Formula  Symmetry  Functional  Result
CrVWO6  P42nm  r2SCAN+U  energy above the lowest-energy combination of other phases -2 meV/atom
RaThF6  R-3m  r2SCAN+rVV10  enthalpy of formation -4.2 eV atom⁻¹
Li5Mn6N6  I4/mmm  r2SCAN  enthalpy of formation -0.5 eV atom⁻¹
LiMg3(PO4)(P2O7)  Pnma  r2SCAN  magnetic moment 0.0 Bohr magnetons per atom